Computed values

With r2SCAN+rVV10, we obtain for ThSrNa2S4 [#10] a volume of 24.9 A^3/atom.